{"compound": "TiCoCuAl", "space_group": "Pmmm", "method": "HSE06 hybrid DFT", "computed band gap [eV]": 0.00}
{"compound": "MgZnTe2", "space_group": "Pmc21", "system": "-2.4% biaxial strain in the (100) plane", "method": "vdW-DF-C09", "computed smallest direct gap [eV]": 1.660}
{"compound": "YLuZnIn", "space_group": "I-4m2", "method": "PET-OMat-S (machine-learned potential)", "volume [Å³ per atom]": 24.0}
{"compound": "MnCo2AuN", "space_group": "P4/mmm", "method": "r2SCAN meta-GGA", "net moment [μB per atom]": 1.38}
{"compound": "Ba3Mg2As4", "space_group": "C2/m", "method": "DFT (PBEsol)", "lowest optical phonon at the zone centre (negative if imaginary) [cm⁻¹]": 53.79}
{"compound": "Sc3InO6", "space_group": "P-3m1", "method": "DFT (PBEsol)", "hole mass (harmonic mean over directions) [m_e]": 0.824, "shear modulus (Hill average) [GPa]": 64.34, "Young's modulus (Hill average) [GPa]": 171.4, "elastic constant C11 [GPa]": 273.5, "elastic constant C12 [GPa]": 173.5}
{"compound": "Ti5ZnAl4", "space_group": "P4/mmm", "method": "DFT (PBEsol)", "energy of formation [eV per atom]": -0.38}
{"compound": "LaGaSe2", "space_group": "P21/m", "method": "DFT (PBEsol)", "transverse speed of sound in a polycrystal [km/s]": 2.452, "elastic Debye temperature [K]": 281.0}
{"compound": "Y2S2Te", "space_group": "Immm", "method": "r2SCANh+SOC", "volume [Å³ per atom]": 30.2}
{"compound": "W2VMo3Cr2", "space_group": "I4mm", "method": "DFT (PBEsol)", "longitudinal speed of sound in a polycrystal [km/s]": 6.058, "transverse speed of sound in a polycrystal [km/s]": 3.168, "elastic Debye temperature [K]": 436.5}
{"compound": "Al4AsSb3", "space_group": "Pmm2", "method": "DFT (PBEsol)", "remark": "without LO-TO splitting", "top optical phonon [cm⁻¹]": 347}
{"compound": "magnesium diiodide (MgI2)", "space_group": "P63mc", "method": "HSE06+D3(BJ)", "computed smallest direct gap [eV]": 4.796}